formula  system  method  remark  result
InGaZnO$_4$ (amorphous, quench rate = 270 K/ps)  Ga atom (neighbours O at 1.88, 1.88, 1.98 and 1.99 Å; H at 1.80 Å; nearest metal In at 2.99 Å; 1.8 Å from the defect) at an O vacancy holding one H (charge +1; as H on metal; the missing O was bonded to 1 In, 1 Ga and 1 Zn; nearest metals Ga at 2.0 Å, In at 2.1 Å, Zn at 2.7 Å, In at 3.1 Å and Ga at 3.4 Å)  HSE06 on r2SCAN geometries  such values missed their lab check; a learned potential made the glass; the sign means little, as η is near 1  ⁷¹Ga quadrupole coupling constant (C_Q) -4.8 MHz; η (EFG) 0.86
a-In–Ga–Zn–O with cation ratio In:Ga:Zn = 2:2:1  Ga atom (bonded to 5 O; 3.67 Å from the defect) at interstitial H (charge -1; as H on metal; nearest metals Ga at 1.6 Å, In at 2.7 Å, Zn at 2.8 Å, In at 3.1 Å and Ga at 3.5 Å)  HSE06 on r2SCAN geometries  such values missed their lab check; a learned potential made the glass; usually not the lowest form at this charge; includes a lasting rearrangement of the glass  ⁷¹Ga quadrupole coupling constant (C_Q) 11.8 MHz